DFT results

PET-MAD-S 1.6 (machine-learned potential) predicts that Ca4Ga2Ir3RuSi2 (space group Fmm2, #42) has a formation energy of -0.7 eV atom⁻¹. PET-OMat-S (machine-learned potential) predicts that ordered Zr4Al0.5In0.5 (space group P4/m, #83) has a formation energy of -0.2 eV atom⁻¹.